First-principles data

| formula | symmetry | system | theory | heat of formation [eV per atom] | measured |
|---|---|---|---|---|---|
| SrSn$_{2}$Se$_{5}$ | No. 193 | - | r2SCAN | -0.62 | - |
| Y$_{2}$VMoO$_{6}$ | No. 14 | - | HSE06 | -2.98 | - |
| Ca$_{2}$YP | No. 62 | - | r2SCAN | -0.76 | - |
| Ag5SbPON | P1 | - | r²SCAN+rVV10 | -0.40 | - |
| Sr$_{2}$Sn | No. 62 | - | r2SCAN | -0.75 | - |
| AuBr | No. 63 | without spin polarization | r²SCAN+rVV10 | -0.03 | AuBr (phase not stated): formation enthalpy = -3.34 kcal/mol (298.15 K) |
| MnGaO2(BO3) | P21/c | - | r²SCAN+U | -2.19 | - |
| Mg$_{3}$MnO$_{4}$ | No. 166 | - | HSE06 | -2.56 | - |
| Co$_{2}$C | No. 58 | - | r2SCAN | 0.25 | formation enthalpy = 16.7 kJ/mol (298 K) |
| La$_{2}$Ga$_{3}$Ge | No. 187 | - | r2SCAN | -0.84 | - |
| Si$_{3}$BN$_{5}$ | No. 143 | - | r2SCAN | -1.16 | - |
| Cs$_{5}$KCd$_{2}$O$_{4}$(NO$_{3}$)$_{2}$ | No. 2 | - | r2SCAN | -1.13 | - |
| SrGaO | No. 129 | - | r2SCAN | -1.77 | - |
| SbAsS$_{3}$ | No. 2 | - | r2SCAN | -0.21 | - |
| La$_{3}$Rh$_{2}$Pt | No. 167 | - | r2SCAN | -0.96 | - |
| CaZn$_{2}$Cl$_{6}$ | No. 162 | - | r2SCAN | -1.79 | - |
| Lu3MgZrN5 | Cm | - | r2SCAN | -1.86 | - |
| Sn3O5Te | P21/m | - | r²SCAN+rVV10 | -1.61 | - |
| CdSb$_{2}$ | No. 33 | without spin polarization | r²SCAN+rVV10 | -0.02 | - |
| CaZrO$_{3}$ | No. 63 | - | r2SCAN | -3.54 | CaZrO3 (perovskite, Pnma): formation enthalpy = -3.6625 eV/atom (298.15 K) |
| Be$_{7}$Ni$_{8}$Cr$_{14}$Sn$_{2}$O$_{40}$ | No. 1 | - | r2SCAN | -2.16 | - |
| LiNbO3-type MnSnO$_{3}$ | - | - | r2SCAN | -1.86 | - |
| Mo$_{3}$O$_{5}$ | No. 62 | without spin polarization | r2SCAN | -1.87 | - |
| NbWS$_{5}$ | No. 6 | - | r²SCAN+rVV10 | -0.92 | - |
| BaCoInO4 | P21 | - | r²SCAN+U | -1.95 | - |
| LiZn$_{3}$PN$_{4}$ | No. 215 | - | r2SCAN | -0.27 | - |
| MoMnC | Pmn21 | - | r2SCAN | -0.07 | - |
| Zn$_{3}$NiS$_{5}$ | No. 36 | - | r²SCAN+rVV10 | -0.71 | - |
| NaBaAsO$_{4}$ | No. 156 | - | HSE06 | -2.12 | - |
| MnRu$_{2}$O$_{6}$ | No. 162 | - | HSE06 | -1.18 | - |
| TiNb$_{3}$Te$_{2}$Se$_{4}$ | No. 20 | - | r2SCAN | -0.96 | - |
| Zn2BeSe3 | Cmc21 | - | r²SCAN+rVV10 | -0.85 | - |